Computed values

Calculations on Ru6Ir (space group P-3m1) (+1.6% biaxial strain in the (10-10) plane, other dimensions held) with SevenNet-0 (machine-learned potential) yield an E_strain of 12.87 meV atom⁻¹ and an avg. in-plane stress (+ = tension) of 8.806 GPa.
Calculations on Cu2InAlO4 (space group P-3m1) ((0001) in-plane biaxial strain of -1.6%) with PBEsol yield a computed smallest valence-to-conduction band gap at the same k-point of 1.272 eV.
Calculations on Pb3HfTi2O9 (space group Cmmm) with r2SCAN yield a cell volume per atom of 13 Å^3/atom.
With PBEsol, we obtain for BaSrRu2O6 (space group Fm-3m) a density of states within about 0.2 eV of the Fermi energy of 0.557 states/eV per atom, an electron spin polarization in an energy window around EF of 7.71 % and a maximum atom-resolved spin moment of 1.022 Bohr magnetons.
With MACE-MPA-0+D3(BJ) (machine-learned potential), we obtain for SC16 gallium monoarsenide ((111) in-plane biaxial strain of -1.5%) an E_strain of 3.591 meV atom⁻¹ and an avg. in-plane stress (+ = tension) of -1.844 GPa.
Calculations on AsB3O6 (space group C2) with PBEsol yield a me* of 1.38 mₑ.
Calculations on ordered Si0.5Ge0.5 (space group P6_3/mmc) (ε_[11-20] = +1.2%, uniaxial) with PET-OMat-S (machine-learned potential) yield a lowest ω_opt(Γ) (< 0 if imaginary) of 64.36 cm⁻¹.
With SevenNet-l3i5+D3(BJ) (machine-learned potential), we obtain for ordered SnS1.75Se0.25 (space group Cm) ((100) in-plane biaxial strain of -1.5%) an E_strain of 4.767 meV atom⁻¹ and an avg. in-plane stress (+ = tension) of -2.279 GPa.